First-principles data

Q: What does r²SCAN give for dizirconium silicide in I4/mcm?
A: The electronic DOS in a window of about ±0.4 eV centered on the Fermi energy is 0.523 states/eV per atom.

Q: What does r²SCAN give for AuSn2 in Fm-3m?
A: The electronic DOS in a window of about ±0.4 eV centered on the Fermi energy is 0.467 states/eV per atom.

Task: estimate the OFR2 result for V3Cr3Au2 in R-3 (superlattice with 2/2 periodicity).
Answer: electronic DOS in a window of about ±0.4 eV centered on the Fermi energy 1.284 states/eV per atom

Task: estimate the LDA result for Li2Au2Ni in P4/mmm (superlattice with 1/1 periodicity) (remark: doubtful: the average over energy may be far from the value at the Fermi level itself, and can even change the other way).
Answer: electronic DOS in a window of about ±0.4 eV centered on the Fermi energy 0.553 states/eV per atom

Task: estimate the BEEF-vdW result for Rh10SnPb in Cmmm (2 + 2 superlattice).
Answer: electronic DOS in a window of about ±0.4 eV centered on the Fermi energy 1.278 states/eV per atom

Task: estimate the GGA-PBEsol result for Co2TeSeS2 in P21 (superlattice with 2/2 periodicity).
Answer: electronic DOS in a window of about ±0.4 eV centered on the Fermi energy 0.738 states/eV per atom

Task: estimate the vdW-DF2 result for Cr2Fe4CoRu in P-4m2 (superlattice with 1/1 periodicity) (remark: doubtful: the cells may be in different spin or electronic states, so their differences needn't come from the stated change).
Answer: electronic DOS in a window of about ±0.4 eV centered on the Fermi energy 1.335 states/eV per atom, near-E_F spin polarization 1.65 % and max. atomic spin moment m_s 0.892 μ_B

Q: What does MS2 give for V2CSn MAX phase in P63/mmc?
A: The electronic DOS in a window of about ±0.4 eV centered on the Fermi energy is 0.714 states/eV per atom.

Q: What does HSE06 give for Cu3AsSe2S2 in P-42m (superlattice with 2/2 periodicity)?
A: The electronic DOS in a window of about ±0.4 eV centered on the Fermi energy is 0.189 states/eV per atom.

Q: What does HISS give for TaSbRh6 in P4/mmm (superlattice with 1/1 periodicity)?
A: The electronic DOS in a window of about ±0.4 eV centered on the Fermi energy is 0.352 states/eV per atom.

Q: What does r2SCAN+rVV10 give for TiMoS2TeSe in P3m1 (superlattice with 1/1 periodicity)?
A: The electronic DOS in a window of about ±0.4 eV centered on the Fermi energy is 0.342 states/eV per atom.

Q: What does rVV10 give for PdTeSe in P-3m1 (superlattice with 4/4 periodicity)?
A: The electronic DOS in a window of about ±0.4 eV centered on the Fermi energy is 0.487 states/eV per atom.

Task: estimate the LAK result for Ir3Rh3Sn2 in R-3m (superlattice with 1/1 periodicity).
Answer: electronic DOS in a window of about ±0.4 eV centered on the Fermi energy 0.938 states/eV per atom

Task: estimate the HSE06 result for B2 NiMn.
Answer: electronic DOS in a window of about ±0.4 eV centered on the Fermi energy 0.127 states/eV per atom, near-E_F spin polarization 98.13 % and max. atomic spin moment m_s 4.070 μ_B

Task: estimate the AM05 result for BaCaAu6Ga2 in P4mm (superlattice with 2/2 periodicity).
Answer: electronic DOS in a window of about ±0.4 eV centered on the Fermi energy 0.411 states/eV per atom

Task: estimate the BEEF-vdW result for Zr2TiSnS2Se6 in Cm (2 + 2 superlattice).
Answer: electronic DOS in a window of about ±0.4 eV centered on the Fermi energy 0.186 states/eV per atom

Task: estimate the GGA-PBEsol result for Ni4CuAu in P-3m1 (superlattice with 2/2 periodicity).
Answer: electronic DOS in a window of about ±0.4 eV centered on the Fermi energy 1.322 states/eV per atom, near-E_F spin polarization -57.18 % and max. atomic spin moment m_s 0.581 μ_B

Q: What does LDA give for Sc6SiGeS4 in Pmmn (superlattice with 2/2 periodicity)?
A: The electronic DOS in a window of about ±0.4 eV centered on the Fermi energy is 0.339 states/eV per atom.

Q: What does GGA-PBEsol give for Nb2NiPtGe2 in Pmc21 (superlattice with 1/1 periodicity)?
A: The electronic DOS in a window of about ±0.4 eV centered on the Fermi energy is 0.623 states/eV per atom.

Q: What does HSE03+SOC give for Zr2NbVC2N2 in P2/m (superlattice with 2/2 periodicity)?
A: The electronic DOS in a window of about ±0.4 eV centered on the Fermi energy is 0.302 states/eV per atom.

Q: What does GGA-PBEsol give for ZrTl3Cd3 in R-3m (superlattice with 1/1 periodicity)?
A: The electronic DOS in a window of about ±0.4 eV centered on the Fermi energy is 0.359 states/eV per atom.

Q: What does OFR2 give for Sc2Rh4Ni2BC in P4/mmm (superlattice with 1/1 periodicity) (remark: doubtful: the average over energy may be far from the value at the Fermi level itself, and can even change the other way)?
A: The electronic DOS in a window of about ±0.4 eV centered on the Fermi energy is 0.487 states/eV per atom.

Task: estimate the PBEsol+SOC result for Ru2Co2Cu2AlGa in P4mm (superlattice with 1/1 periodicity).
Answer: electronic DOS in a window of about ±0.4 eV centered on the Fermi energy 1.102 states/eV per atom, max. atomic spin moment m_s 1.046 μ_B and magnitude of the largest atomic orbital magnetic moment 0.066 μ_B

Task: estimate the HSE06 result for NbWFe2Co8 in P-4m2 (superlattice with 1/1 periodicity).
Answer: electronic DOS in a window of about ±0.4 eV centered on the Fermi energy 0.431 states/eV per atom, near-E_F spin polarization -5.42 % and max. atomic spin moment m_s 3.284 μ_B